Simulation summary

CrP₄ [C2/c, no. 15] was studied in r2SCAN, where its bulk-to-shear modulus ratio equals 1.23, its longitudinal acoustic velocity equals 7.30 km s⁻¹, its sound velocity vT (shear mode) equals 4.56 km s⁻¹, its average acoustic velocity equals 5.02 km s⁻¹, its Debye temperature equals 599 K and its glass limit of κ_lat equals 1.5 W/(m·K).
Within r2SCAN, Ta₅Nb₂Pt [C2/m, no. 12] (remark: metallic, and in good metals electrons carry most of the heat) is found to have a bulk-to-shear modulus ratio of 3.01, a longitudinal acoustic velocity of 4.44 km s⁻¹, a sound velocity vT (shear mode) of 2.13 km s⁻¹, an average acoustic velocity of 2.39 km s⁻¹, a Debye temperature of 274 K and a glass limit of κ_lat of 0.72 W/(m·K).
Within r2SCAN, Sc₂Ni₂Zn [C2/c, no. 15] (remark: metallic, and in good metals electrons carry most of the heat) is found to have a bulk-to-shear modulus ratio of 3.35, a longitudinal acoustic velocity of 5.19 km s⁻¹, a sound velocity vT (shear mode) of 2.40 km s⁻¹, an average acoustic velocity of 2.70 km s⁻¹, a Debye temperature of 321 K and a glass limit of κ_lat of 0.89 W/(m·K).
PrOs₄B₄ [P4₂/n, no. 86] was studied in r2SCAN (remark: metallic, and in good metals electrons carry most of the heat), where its bulk-to-shear modulus ratio equals 2.30, its longitudinal acoustic velocity equals 5.61 km s⁻¹, its sound velocity vT (shear mode) equals 2.94 km s⁻¹, its average acoustic velocity equals 3.29 km s⁻¹, its Debye temperature equals 419 K and its glass limit of κ_lat equals 1.2 W/(m·K).
Within r2SCAN+rVV10, Li(N₂H₄)(BH₄) [Cc, no. 9] is found to have a bulk-to-shear modulus ratio of 2.37, a longitudinal acoustic velocity of 5.24 km s⁻¹, a sound velocity vT (shear mode) of 2.72 km s⁻¹, an average acoustic velocity of 3.05 km s⁻¹, a Debye temperature of 459 K and a glass limit of κ_lat of 1.5 W/(m·K).
Within r2SCAN, Y₃ScGe₂C [Immm, no. 71] (remark: metallic, and in good metals electrons carry most of the heat) is found to have a bulk-to-shear modulus ratio of 1.37, a longitudinal acoustic velocity of 5.82 km s⁻¹, a sound velocity vT (shear mode) of 3.54 km s⁻¹, an average acoustic velocity of 3.91 km s⁻¹, a Debye temperature of 413 K and a glass limit of κ_lat of 0.91 W/(m·K).
V₂W₄Mo [P1, no. 1] was studied in r2SCAN (remark: metallic, and in good metals electrons carry most of the heat), where its bulk-to-shear modulus ratio equals 2.37, its longitudinal acoustic velocity equals 5.44 km s⁻¹, its sound velocity vT (shear mode) equals 2.83 km s⁻¹, its average acoustic velocity equals 3.17 km s⁻¹, its Debye temperature equals 381 K and its glass limit of κ_lat equals 1.0 W/(m·K).
Within r2SCAN, ZrPd₂Zn [Fm3̄m, no. 225] (remark: metallic, and in good metals electrons carry most of the heat) is found to have a bulk-to-shear modulus ratio of 6.17, a longitudinal acoustic velocity of 4.48 km s⁻¹, a sound velocity vT (shear mode) of 1.64 km s⁻¹, an average acoustic velocity of 1.86 km s⁻¹, a Debye temperature of 218 K and a glass limit of κ_lat of 0.67 W/(m·K).